Calculated properties

zinc-blende AlP (F-43m) by DFT-LDA → cell volume per atom 20 Å^3/atom
Fe3Co3Ni4 (No. 99), -2% uniaxial deformation along [001] by DFT (PBE) → cell volume per atom 11 Å^3/atom
Sn5Si (No. 156) by DFT (r2SCAN) (remark: doubtful) → near-Fermi-level density of states (DOS, window half-width ≈ 0.2 eV) 0.042 states/eV per atom
HfTiGe2Si2 (No. 22), (001) in-plane biaxial strain of -2.4% by DFT (PBEsol) → cell volume per atom 15 Å^3/atom
ScYAl2O6 (No. 123) by optB88-vdW → CBM effective mass 0.72 m₀
Ga2AlPAs2 (Imm2) by DFT (PBE) → CBM effective mass 0.07 m₀
chalcopyrite ZnGeSb2 (I-42d) by PET-OMAD-S (machine-learned potential) → compression modulus 49 GPa
TlGaSeTe (No. 160) by PBE+D3(BJ) → lowest zone-centre optic mode frequency (negative when imaginary) 33.80 cm^-1
zinc blende aluminum arsenide, +2.4% uniaxial deformation along [001] by GFN1-xTB (tight binding) → strain energy 1.934 meV atom⁻¹, uniaxial stress (tension positive) 1.279 GPa
ZnGaAlO4 (No. 74) by GLLB-SC → CBM effective mass 0.34 m₀
Lu2S3 (R-3c), +1% uniaxial strain along [11-20] by SevenNet-0 (machine-learned potential) → cell volume per atom 24 Å^3/atom
AlB2-type scandium diboride, -1% uniaxial deformation along [11-20] by SevenNet-l3i5 (machine-learned potential) → lowest zone-centre optic mode frequency (negative when imaginary) 346.4 cm^-1
NaScZn4N4 (No. 10) by DFT (PBEsol) → unit-cell edge length a 5.774 angstrom, b lattice parameter 3.343 angstrom, unit cell dimension c 5.821 angstrom, calculated density 5.698 g/cm3, mean nearest-neighbour (NN) spacing 2.062 angstrom, angle β between the conventional lattice vectors a and c 90.66 degrees
low quartz (silica), (0001) in-plane biaxial strain of -0.75% by PBE+D3(BJ) (remark: doubtful) → mh* (harmonic average over directions) 3.247 m₀
InGaPAs (No. 25) by DFT (r2SCAN) → cell volume per atom 24 Å^3/atom
TaNbMo2Co8 (No. 156), under uniaxial strain of +2% in the [1-100] direction, other dimensions fixed by MACE-MPA-0 (machine-learned potential) → strain energy 5.218 meV atom⁻¹, uniaxial stress (tension positive) 6.577 GPa